compound & system & functional & remark & closest Al(ads)–Sc(surf) contact [Å] & minimum Al-Al bond length between adsorbate and surface [Å] & closest H(ads)–Sc(surf) contact [Å] & d(Al–C) in the adsorbate [Å] & d(Al–H) in the adsorbate [Å] \\
\hline
AlH(CH$_3$)$_2$ adsorbate on an Al$_3$Sc(111) slab with Al/Sc termination and 3.0 preadsorbed C5H5 per nm² & A = 2.03 nm² & rev-vdW-DF2 & the surface itself rearranges; may include a further rebuilding of the surface & 2.94 & 3.05 & 1.97 & 1.99 & 1.68 \\